{"compound": "orthorhombic MgGeN2", "system": "-1.5% biaxial strain in the (001) plane", "method": "TPSS", "hole effective mass (harmonic mean over directions) [m0]": 0.603}
{"compound": "ordered In0.5Sc0.5N", "space_group": "No. 8", "method": "PBEsol", "remark": "doubtful", "hole effective mass (harmonic mean over directions) [m0]": 0.624}